Rb2MgTe2(010) surface (space group #72); r2SCAN+rVV10; ionization potential 3.9 eV
Ti6O2N (space group P-31m); r²SCAN; B_0 204 GPa
Tl2TiO3 (space group #62); HSE; theoretical direct gap E_g^dir 2.56 eV; theoretical E_g (with SOC) 2.47 eV; density ρ 6.97 g cm⁻³; E_hull (compound itself excluded from the hull) -67 meV per atom
LiAu2Ga2 (space group #164); r2SCAN+rVV10; E_f -0.4 eV/atom
Pd4GaSn (space group #31); r2SCAN, from the Fermi surface; mean intraband plasma frequency 3.80 eV
V5GaC2(015) surface (space group #71); r2SCAN+rVV10; γ_surf 3.1 J/m2
spinel HgAl2S4; r2SCAN+rVV10, from the elastic constants; longitudinal elastic wave velocity of the polycrystalline aggregate 5.41 km s⁻¹; polycrystalline transverse sound velocity 2.73 km s⁻¹; Θ_D (elastic) 331 K
LiInO2 (space group #141); an independent-particle absorption spectrum (r2SCAN, shifted to HSE06's gap); theoretical energy of the absorption threshold above the fundamental gap 0.82 eV; Δn(589 nm) 0.016; n(589 nm) 1.95
LiSrBi (space group Pnma); HSE; theoretical E_gap 1.1 eV
Pd5ZnP(111) surface (space group #123); r²SCAN; workfunction 4.9 eV
Sr3Rh2 (space group #65); r²SCAN; B_0 34 GPa
LiO2H3 (space group #12), temperature: 300; Boltzmann equation in PET-MAD, on a structure that the potential relaxed and DFT didn't; average phonon thermal conductivity at 300 K from Boltzmann transport with an ML potential 6.01 W/(m·K); lattice contribution to the thermal conductivity at 300 K, maximum over all directions (Boltzmann transport, machine-learnt potential) 7.53 W/(m·K); κ_L,avg (300 K, isotopically pure, BTE, MLIP) 6.02 W/(m·K); mean frequency-normalised phonon linewidth at 300 K from MLIP-based Boltzmann transport 6.80 %; coherence fraction κ_C/κ_L at 300 K (MLIP, BTE) 17.00 %; four-phonon scattering fraction for heat-carrying phonons at 300 K (BTE, MLIP) 20.0 %
PuPd8(110) surface (space group #139); r²SCAN; γ_surf 1.6 J/m2
KNb3O8 (space group #59); HSE; magnetic moment 0.0 μB per atom
LuInO3 (space group #185), temperature: 300; Boltzmann equation in the hybrid HSE06; HSE06-BTE ⟨κ_l⟩ at 300 K 8.80 W/(m·K); HSE06-BTE phonon thermal conductivity at 300 K, minimised over all directions 8.39 W/(m·K); lattice thermal conductivity anisotropy ratio κ_max/κ_min at 300 K (BTE, HSE06) 1.15; phonon ⟨Γ/ω⟩ at 300 K (HSE06, BTE) 2.25 %; relative coherence contribution to the lattice thermal conductivity at 300 K (BTE, HSE06) 5.51 %
NiGeO2 (space group #1); Boltzmann equation in the hybrid HSE06; relative coherence contribution to the lattice thermal conductivity at 300 K (BTE, HSE06) 7.00 %; phonon ⟨Γ/ω⟩ at 300 K (HSE06, BTE) 3.20 %